LiAlO₂ [P4/nmm] / DFT-r2SCAN / bulk modulus 151 GPa
Cs₂UCl₆ [P3̄m1] / r2SCAN+rVV10 / bulk modulus 18 GPa
VCrH [P4/nmm] / DFT-PBE / bulk modulus 211 GPa
Lu2ZrS4 [Cmmm] / DFT-r2SCAN / bulk modulus 79 GPa
CdCrO3(SO4) [P21] / DFT-r2SCAN / bulk modulus 17 GPa
Tl₂HgO₂ [C2/m] / r2SCAN+rVV10 / bulk modulus 23 GPa
YCuAs₂ [P2₁/m] / DFT-r2SCAN / bulk modulus 92 GPa
Cs₃AuO₂ [P4₂/mnm] / r2SCAN+rVV10 / bulk modulus 32 GPa